Computed values

In the lab, RhAl (Pm-3m) shows a = 2.98 Å (CsCl type) and a density of 8.1 g/cm³ (X-ray). When B2 rhodium aluminide is calculated with r2SCAN, the a-axis lattice constant is 2.978 angstrom, the volumetric mass density is 8.169 g/cc and the average nearest-neighbor distance ⟨dNN⟩ is 2.579 angstrom. Experimentally, BeO (P63mc) has a band gap of 10.6 eV. When wurtzite BeO [P63mc] is calculated with B3PW91, the theoretical lowest direct band-gap energy E_dir is 9.836 eV. We ran r2SCAN on Tl2PdCl3Br [Amm2] (-1.6% uniaxial strain along [001]) and found that its softest optical mode frequency at q = 0 (negative if unstable) is 32.91 1/cm, its mean electronic dielectric constant ε∞ is 3.827 and its static refractive index n(0) averaged over directions is 1.956. We ran PBEsol on tetragonal MgTiAgIn [P4mm] and found that its softest optical mode frequency at q = 0 (negative if unstable) is 85.62 1/cm, its phonon resistivity ρph perpendicular to c at T = 300 K is 24.85 micro-ohm cm, its 300 K lattice-scattering resistivity along c is 23.44 micro-ohm cm, its electron-phonon coupling strength λ is 0.299 and its mean free path of electrons at 300 K is 6.169 nm.